We ran r2SCAN meta-GGA on Ba3Sc2HfO9 in P-3m1 and found that its formation energy from the elements is -3.31 eV/atom.
When cubic LaTiO3 is calculated with r2SCAN meta-GGA, the formation energy from the elements is -3.52 eV/atom.